Calculated properties

An O atom (bonded to 2 In and 1 Ga at 1.88 to 2.18 Å) in amorphous In-Ga oxide (In:Ga = 1:1) (defect-free, quenched sample 6) was studied in DFT-r2SCAN (remark: such values missed their lab check; a learned potential made the glass), where its ¹⁷O quadrupole coupling C_Q (eQV_zz/h) equals 2.73 MHz and its EFG asymmetry parameter η equals 0.51.
The reaction La-O + NH3 → La-NH2 + H-O of one molecule with one La-O bond in amorphous-phase La2O3 (at one 2.34 Å bond picked as typical, with the attacked La bonded to 7 O, and the leaving O to 4 La at angles of 96°, 102° and 102° to the bond, with the molecule beside it, before it reacts) was studied in r²SCAN+rVV10 (remark: a learned potential made the glass; other bonds change too), where its leaving-group distance d(La–O_lg) at the attacked La equals 2.32 angstrom, its distance between the attacked La and the N of the molecule equals 3.54 angstrom, its N–H distance (N from the molecule, H the transferred atom) equals 1.05 angstrom and its separation between the departing oxygen and the hydrogen being transferred equals 3.29 angstrom.
Within r²SCAN ΔSCF on r²SCAN+rVV10 geometries, a C atom (in CH3; bonded to 3 H, and to 2 Hf of the surface) of reacted AlMe2(OiPr) (split into C4H10AlO (on Hf and O) and CH3 (on Hf)) on bare monoclinic HfO2(001) (coverage 0.95 per nm²) (remark: not checked against measurements; the surface is metastable, as it has a lower form; other products may be lower) is found to have a C 1s XPS chemical shift vs. gas-phase DMAI (its C bonded to 3 H and Al) of -0.87 eV, an initial-state part of the C 1s shift (relative to C bonded to 3 H and Al in gaseous AlMe2(OiPr)) of 0.80 eV and a ΔE_FS(C 1s) relative to C bonded to 3 H and Al in gaseous AlMe2(OiPr) of -1.67 eV.
Within DFT-r2SCAN, interstitial P in zinc-blende InP in F-43m (charge 0, Cs symmetry, atom: the defect's P, with 1 P and 3 In as neighbours) is found to have a maximum eigenvalue of the atom's 3×3 on-site Hessian block (all other atoms frozen) of 18.3 eV/Å², an on-site force constant along the intermediate principal axis (all other atoms fixed) of 8.27 eV/Å² and a minimum principal value of the onsite force-constant tensor Φ_ii (all other atoms clamped) of 1.73 eV/Å².
The (Cr(i)–Au(Si)) defect complex in Si-I (charge -1, spin 2, about Cs symmetry, nucleus: Si with 4 Si at 2.36 Å, 6.08 Å from the atom with the most spin, mean of 2 alike) was studied in DFT-HSE06 (remark: sensitive to the k-mesh; the isotropic part lacks core polarization), where its ²⁹Si isotropic hyperfine coupling constant equals 5.67 MHz and its ²⁹Si dipolar hyperfine coupling T (A∥ = a_iso + 2T) equals 0.71 MHz.
Within PBEsol on r²SCAN+rVV10 geometries, a freestanding (010)-oriented monoclinic Hf0.5Zr0.5O2 (P21/c) thin film with a thickness of 6 cation layers (Hf/Zr on alternate atomic planes, both surfaces substituted, each with 1 × (3 O → 2 N) per 27 Å² cell) (remark: not checked against measurements) is found to have a magnitude of the vacuum-level offset between the two faces of 0.08 eV.
Within r²SCAN with HSE06 band edges, Rh(In) in ordered In0.25Al0.75P in P-43m (alloy with an ordered atomic arrangement) is found to have an E_ZPL (hole capture, initial charge -1) of 1.32 eV, a lattice relaxation energy for hole capture by the -1 charge state of 0.20 eV, a mean phonon energy ħω for hole capture at q = -1 of 35 meV, a Huang–Rhys factor S (lower bound, hole capture, q = -1) of 5.8, a classical barrier for nonradiative hole capture in charge state -1 of 1.53 eV and a PL FWHM (300 K, hole capture, initial charge -1) of 0.26 eV.
a water impurity in amorphous Ga2O3 (one extra H2O, in molecular form or as two OH groups) was studied in DFT-HSE06 (remark: a learned potential made the glass; not checked against measurements, and a related check on crystals missed), where its standard deviation over sites beside voids of the energy as two hydroxyls minus that as the intact molecule equals 0.33 eV.
Within LAK on r²SCAN geometries, a Zn atom (bonded to 4 O; 3.41 Å from the defect) at an O vacancy with one H 3.4 Å away (charge -1; as H on metal; the missing O was bonded to 3 In and 1 Zn; the metals nearest to the vacant site are In at 1.7 Å, In at 2.0 Å, In at 2.4 Å, In at 2.5 Å and Zn at 3.7 Å) in indium zinc oxide (amorphous, 5 In per 1 Zn) (remark: such values missed their lab check; a learned potential made the glass; the structure isn't a minimum in HSE06; it may ionize in a larger cell; metals trap two of the electrons, and in HSE06 such forms are almost never as stable as charge +1) is found to have a C_Q(⁶⁷Zn) of 23.1 MHz.
W(Zn) in ordered Mg0.5Zn0.5Se in P-4m2 (alloy with an ordered atomic arrangement) was studied in DFT-HSE06, where its zero-phonon transition energy for electron capture by the q = +2 defect equals 1.62 eV, its relaxation energy E_rel (electron capture, initial charge +2) equals 0.43 eV, its average vibrational quantum for electron capture by a centre of charge +2 equals 27 meV, its S (Huang–Rhys, lower bound) for e⁻ capture at q = +2 equals 15.7, its configuration-coordinate crossing-point barrier for electron capture by the +2 charge state equals 0.82 eV and its photoluminescence peak energy for radiative recombination of a conduction-band electron with the defect in charge state +2 equals 1.19 eV.
Within B3LYP-D4/C-PCM, the first transition state in the aqueous cleavage of the Si-O bond of Si(OH)2-O in the ring Si(OH)2O(SiH2O)3 (a cluster model of SiO2) by H3PO4 with H3O⁺ (3 further explicit waters, etchant at 1 mol/L, its parts already together, associative path; at this point: Si-O forms and H transfer) is found to have a r(Si–O_leaving) of 1.637 angstrom, a magnitude of the imaginary wavenumber of 93 cm⁻¹, a bond-forming Si–O distance of 2.107 angstrom and an angle between the forming bond and the leaving-group bond of 84 deg.
ferroelectric orthorhombic (Pca2_1) Hf0.5Zr0.5O2(111) sandwiched between short-circuited Rh(111) electrodes (6 cation planes thick, ordered alloy, fcc Rh strained to fit the film, abrupt single-domain model, polarization counted from cubic fluorite, with 1/2 H added for each outermost cation at its top interface, at the bottom electrode) was studied in RPBE on r²SCAN+rVV10 geometries (remark: the same calculation in r2SCAN+rVV10 missed its lab check; includes any change in the interface's bonding), where its change in electron Schottky barrier height on polarization reversal (P away from minus toward the electrode) equals -0.11 eV.
Zn(Sn) in rutile SnO2 (overall spin moment 3 μB when the defect charge is +1, 2 μB when it is 0) was studied in HISS + one-dimensional multiphonon theory with HSE06 coupling (remark: the same atoms are lower as another defect; from an extrapolated curve; other routes probably dominate; such values missed their lab check badly, and real capture can be far faster), where its direct multiphonon-emission cross section for conduction-band electron capture at 300 K, q = +1 equals 8.5e-21 cm².
Within rev-vdW-DF2, the reaction SiH3N(CH3)2* → SiH2N(CH3)2* + H* on Si-terminated tetragonal WSi2(112) precovered with 8.0 Cl per nm² (1.24 nm² cell) (remark: the layer has a lower arrangement that the search missed; the surface itself rearranges; may include a further rebuilding of the surface) is found to have a r(Si···H) of the scissile bond in the transition structure of 2.38 angstrom, a modulus of the imaginary harmonic frequency of the transition structure on a rigid slab of 503 cm⁻¹, a q_Bader(ads) at the TS of -0.06 e and a zero-point energy contribution to the forward activation barrier of -0.03 eV.
a single H atom adsorbed on clean ZrN(100) was studied in r²SCAN+rVV10 (remark: the program warned about an electronic state), where its closest Zr separation at the diffusion saddle point (lowest-barrier hop) equals 2.13 angstrom, its z_TS − z_top(clean) for the lowest-barrier hop equals 1.61 angstrom, its Bader charge at the saddle point of the lowest-barrier hop equals -0.63 e and its abs(μ_spin) on the adatom (Hirshfeld, easiest-hop saddle) equals 0.00 Bohr magnetons.
Within r²SCAN+rVV10, a P atom (bonded to 3 H, and to Ga of the surface) of intact adsorbed PH3 on clean GaAs(110) surface (areal coverage of 0.74 per square nanometer) is found to have a r(P-H) of 1.41 angstrom, a P(adsorbate)-Ga(surface) bond distance of 2.48 angstrom and a z coordinate relative to the highest non-hydrogen atom of the slab without adsorbate of 1.6 angstrom.
Within TASK, an O-vacancy complex with 2 N in place of 2 neighboring O, near the interface between amorphous HfO2 and the amorphous In2O3 beneath it (z = 0.0 Å into amorphous HfO2, with z = 0 at interface 1) (remark: one site in one model; a metastable level in HSE06; involves a charge at which two N have bonded as N2 or its anion; includes a wider rearrangement of the stack; an unsure charge correction; its depth differs with its charge; the same calculation in HSE06 missed its lab check) is found to have a (+5/+4) charge transition level above the a-In2O3 VBM of 1.62 eV.
the reaction Si3H8* + Cl* → SiH3SiH2SiH2* + HCl* on Si-terminated NbSi2(10-12) precovered with 9.1 Cl per nm² (slab area 1.53 × 10⁻¹⁴ cm² per cell) was studied in r²SCAN+rVV10//rev-vdW-DF2 (remark: not checked against measurements; the surface itself rearranges; an adsorbed state may be short-lived; it may split as it lands; the layer rearranges into a higher form than its reference, and a lower one may exist; the layer rearranges into a lower form than its reference; the layer has a lower arrangement that the search missed; the search may have missed a lower arrangement of the layer; may include a further rebuilding of the surface), where its Δ_rE for separately adsorbed species equals 0.56 eV.
The Pt impurity on the (111) surface of Cu in Fm-3m (unreconstructed vicinal (557), A-type steps, 12.4 Å terraces, Pt substituting for a step-edge Cu atom, one per 7.6 Å of step length) was studied in DFT-PBEsol, where its height relative to the unrelaxed step edge equals -0.06 angstrom, its lateral offset from the unrelaxed step edge toward the lower terrace equals -0.06 angstrom and its minimum Pt-Cu distance equals 2.52 angstrom.
polar orthorhombic Hf0.5Zr0.5O2 (space group 29) with cation-site Mg at 6.25% and compensating O vacancies on 3.12% of the O sublattice ((111) film, 0% biaxial strain, one Hf15Zr15Mg2O62 SQS, lowest-barrier unconstrained switching path found, 32 f.u.) was studied in DFT-r2SCAN (remark: not checked against measurements), where its barrier height for polarization switching equals 26.6 meV per formula unit.
Within optB88-vdW//rev-vdW-DF2, the reaction Co(Me-amd)2(g) + 2 SiH4(g) → CoSi2(s) + C2H4(g) + C2H2(g) + 4 HCN(g) + 8 H2(g) (Me-amd: N,N'-dimethylacetamidinate) (remark: this method missed its lab check, putting depositions too far uphill) is found to have a ΔE_rxn (electronic) of 7.30 eV, a reaction free energy at 200 °C with each gas at 1 bar of -1.01 eV, a reaction free energy at 300 °C with each gas at 1 bar of -2.45 eV and a reaction free energy at 400 °C with each gas at 1 bar of -3.90 eV.
An ordered monolayer of the amine C6H7N (R-NH2 → RNH2*, R = phenyl) on clean wurtzite ZnO(10-10) slab (molecules packed at 2.98 per nm², 1 to a cell) was studied in rev-vdW-DF2 (remark: this kind of calculation missed its lab check), where its z_max(molecules) − z_max(uncoated surface), excluding H atoms equals 4.3 angstrom.
outward diffusion of O at the Al/Ni-terminated NiAl(110) surface (the most weakly bound atom of an adsorbed layer of 5.7 O atoms/nm² (4 per cell), with the others left on the surface, from its most stable site up to 2.15 Å deep to that on the surface) was studied in rev-vdW-DF2 (remark: not checked against measurements; the saddle leads to a state with another adatom moved; not the effective barrier, as the route passes a lower minimum that would trap the atom), where its energy of the saddle point relative to the starting site, without zero-point energy equals 0.49 eV.
gaseous TaI4 (name: tantalum tetraiodide) was studied in G0W0@ωB97X-D3(BJ)//ωB97X-D3(BJ) (remark: not checked against measurements), where its BE of occupied level 7 (levels counted from the highest, degeneracies grouped) equals 12.6 eV, its BE of occupied level 8 (levels counted from the highest, degeneracies grouped) equals 21.0 eV and its BE of occupied level 9 (levels counted from the highest, degeneracies grouped) equals 21.4 eV.
interstitial H near the Al2O3/InP(001) interface, the InP being In-terminated (1.5 Å into the InP from interface 2, the lower cation-terminated (001) face of InP against Al2O3, bonded to 1 P at charge +1, bonded to 2 In at charge -1) was studied in DFT-HSE06 (remark: one site in one model; one charge is only metastable; this method missed its lab check; includes rebonding), where its offset ΔQ of the potential energy minima in the configuration coordinate diagram, +1/-1 equals 15.9 amu^½ Å.
Within RPBE//rev-vdW-DF2, the CH2CHCH2* + O* → CH2CHCH* + OH* step on the (100) surface of Ir (remark: not checked against measurements) is found to have a Δ_rE for separately adsorbed species of -0.28 eV.
An O atom (bonded to 4 Zn; 3.09 Å from the defect) at interstitial H (charge -1; as a hydroxyl; nearest metals Zn at 2.4 Å, Zn at 2.6 Å, Zn at 2.7 Å, Zn at 2.7 Å and Zn at 2.7 Å) in gallium zinc oxide (amorphous, 1 Ga per 5 Zn) was studied in DFT-r2SCAN (remark: not checked against measurements; a learned potential made the glass; metals trap two of the electrons, and in HSE06 such forms are almost never as stable as charge +1; includes a lasting rearrangement of the glass; without the cell's charged background, about 0.2 eV higher per unit of positive charge; with the core hole its sign may differ), where its initial-state O 1s core-level shift (CLS) from the mean O binding energy in the defect-free film equals -0.10 eV and its initial-state O 1s core-level binding energy shift relative to the same atom in the defect-free structure equals -0.28 eV.
Within RPBE//rev-vdW-DF2, CH3OH* dissociation into CH3* and OH* on Mo(321) with 2.7 preadsorbed CH2CHCH2 per nm² (slab area 1.11 × 10⁻¹⁴ cm² per cell) (remark: a structure isn't fully relaxed; any barrier to entering the layer is left out) is found to have an E_TS relative to the gas-phase reactant of 0.89 eV.
Fe at an interstitial site near the interface between (001)-oriented silicon and its SiO2 overlayer in model 2 (1.5 Å into Si, measured from interface 1, 4 O bonds (q = +2), 6 Si bonds (q = -2)) was studied in DFT-HSE06 (remark: one site in one model; includes a wider rearrangement of the stack; the defect moves or rebonds away from this site; a charge may be bound only by the small cell; its depth differs with its charge), where its defect effective U parameter centered on charge state +1 equals 0.94 eV.
Within r²SCAN+rVV10 on rev-vdW-DF2 geometries, an ordered monolayer of the phosphonic acid C11H25O4P (R-PO(OH)2 → RPO3H* + ½ H2, R = 11-hydroxyundecyl) on clean Al(111) single-crystal surface (molecules packed at 4.84 per nm², 1 to a cell) (remark: this kind of calculation missed its lab check; such changes were mostly too negative; a thicker slab binds a little more weakly) is found to have a change in work function after coating (Δφ) of -3.09 eV.
Within B2GP-PLYP-D3(BJ)//ωB97X-D3(BJ), gaseous Mo(acac)3⁻ (triplet, anion of: tris(acetylacetonato)molybdenum) is found to have an electronic energy of the quintet relative to the triplet of 0.39 eV.
Au on Ga's site in wurtzite GaN in P63mc (charge +1, spin 3/2, about C3v symmetry, nucleus: Ga with 4 N at 1.94 to 1.96 Å, 3.23 Å from the atom with the most spin, mean of 3 alike) was studied in DFT-HSE06, where its ⁶⁹Ga quadrupolar coupling constant C_Q equals 11.6 MHz, its EFG asymmetry parameter η equals 0.11, its net spin within the atom's Voronoi cell equals 0.002 electrons, its integrated s spin density inside the atomic PAW sphere equals -0.003 electrons, its site-projected net spin of p character (PAW sphere) equals -0.002 electrons and its N_d↑ − N_d↓ in the atom's PAW sphere equals 0.006 electrons.